Computed values

AgTlS (space group P4/nmm, #129) | r2SCAN+rVV10 (remark: without LO-TO splitting) | top optical phonon: 235 cm⁻¹
Al3InS4Se2 (space group Cm, #8) | HSE (remark: without LO-TO splitting) | top optical phonon: 487 cm⁻¹